Computed values

Compound; System; Method; Remark; Change in adsorption energy relative to the clean surface (positive = weaker binding) [eV]
SiH3 adsorbed on silicon-terminated CoSi2(111) with a precoverage of 3.4 ethylcyclopentadienyl per nm²; supercell area of 1.49 nm²; optB88-vdW//rev-vdW-DF2; "the same calculation in rev-vdW-DF2 missed its lab check on clean surfaces; the surface itself rearranges; the layer has a lower arrangement that the search missed; the clean surface's cell may differ in width"; -0.10
NiCp(NO) adsorbed on Ni-terminated δ-Ni2Si(100) (axes b < a < c) precovered with 22.9 Ni per nm²; supercell area of 1.05 nm²; r2SCAN+rVV10//rev-vdW-DF2; "the same calculation in rev-vdW-DF2 missed its lab check on clean surfaces; may include the slab's own magnetism; an adsorbate's ring lies on the surface, and has nearly left its metal"; -0.74
Si2Cl6 adsorbed on Ni/Si-terminated NiSi(111) precovered with 1.9 ethylcyclopentadienyl groups per square nanometre; supercell area of 1.54 nm²; r2SCAN+rVV10//rev-vdW-DF2; "the same calculation in rev-vdW-DF2 missed its lab check on clean surfaces; the clean surface's cell may differ in width"; -0.04
CH3O adsorbed on the (111) face of rhodium after preadsorption of 1.9 C5H4CH3 groups per nm²; supercell area of 1.57 nm²; rev-vdW-DF2; "this method missed its lab check on clean surfaces; the clean surface's cell may differ in width"; 0.16
adsorbed SiH3CH3 on iPr-amd-precovered (1.3 nm⁻²) Co/Si-terminated CoSi(100); 1.56 nm² cell, iPr-amd: N,N'-diisopropylacetamidinate; r2SCAN+rVV10//rev-vdW-DF2; "the same calculation in rev-vdW-DF2 missed its lab check on clean surfaces; it may split as it lands; the slab's lower magnetic state isn't used; the clean surface's cell may differ in width"; 0.08
SiH2I2 on Si-precovered (14.4 Si/nm²) Ru/Si-terminated CsCl-type RuSi(110); supercell area of 0.97 nm²; rev-vdW-DF2; "this method missed its lab check on clean surfaces; it may split as it lands; it binds differently on the clean surface"; 1.34
SiH3SiH2 on Si-terminated NbSi2(10-12) with 6.5 Br atoms per nm² preadsorbed; supercell area of 1.53 nm²; RPBE//rev-vdW-DF2; "the same calculation in rev-vdW-DF2 missed its lab check on clean surfaces; the surface itself rearranges; the layer rearranges into a higher form than its reference, and a lower one may exist; an adsorbed state may be short-lived; the clean surface was searched harder than the layer"; 1.12
RuCl2(CO)3 on the (0001) surface of ruthenium precovered with 3.9 CH3 species per nm²; supercell area of 1.02 nm²; rev-vdW-DF2; "this method missed its lab check on clean surfaces; it may split as it lands; an adsorbed state may be short-lived"; 0.47